DFT results

| crystal | system | method | remark | result |
|---|---|---|---|---|
| 4H-carborundum | F_C-Sc_Si pair, 4H, q = 0, sites: C (4 Si at 1.89 Å) and Si (4 C at 1.89–1.90 Å) | r2SCAN | such values missed their lab check | initial-state chemical shift of the C 1s binding energy with respect to the defect-free host, averaged over 2 atoms located 2.5 Å from the center of the defect -0.79 eV; initial-state C 1s core-level shift ΔE_B with respect to the perfect crystal for the atom at 2.9 Å from the defect centre -0.91 eV; initial-state chemical shift of the C 1s binding energy with respect to the defect-free host, averaged over 2 atoms located 3.0 Å from the center of the defect -0.02 eV; initial-state chemical shift of the C 1s binding energy with respect to the defect-free host, averaged over 2 atoms located 3.1 Å from the center of the defect 0.48 eV; initial-state C 1s core-level shift ΔE_B with respect to the perfect crystal for the atom at 3.7 Å from the defect centre 0.17 eV; initial-state C 1s core-level shift ΔE_B with respect to the perfect crystal for the atom at 3.9 Å from the defect centre 0.25 eV |
| diamond (carbon) | Cd_C, defect charge of -2 | r2SCAN | such values missed their lab check; one k-point can split like atoms by about 0.3 eV | mean C 1s BE shift vs. defect-free bulk in the initial-state approximation (3 atoms 1.9 Å from the defect centre, lower-valued of 2 groups at this distance) -4.23 eV; initial-state C 1s core-level shift (CLS, binding-energy scale) from pristine bulk for one atom in the shell 1.9 Å from the defect center, higher in value of the shell's 2 site classes -4.16 eV; initial-state chemical shift of the C 1s binding energy with respect to the defect-free host, averaged over 12 atoms located 2.6 Å from the center of the defect -1.64 eV |